1. gas-phase silylation reaction MoO$_{2}$Cl$_{2}$ + SiH$_{4}$ → MoO$_{2}$(SiH$_{3}$)Cl + HCl: PBE0-D3(BJ)//ωB97X-D3(BJ) (remark: not checked against measurements; a species has a lower, rearranged form) reaction enthalpy at 298 K 105.4 kJ/mol
2. beta-Si$_{3}$N$_{4}$, $\mathrm{C_{N}}$, charge -1, on the N site with 3 Si at 1.73 to 1.74 Å, atom: Si with 1 C at 1.74 Å and 3 N at 1.76 Å, 1.7 Å from the defect: r2SCAN meta-GGA Bader charge of Si (ground state) 3.02 e, change in the Bader charge of Si (from the perfect crystal) -0.06 e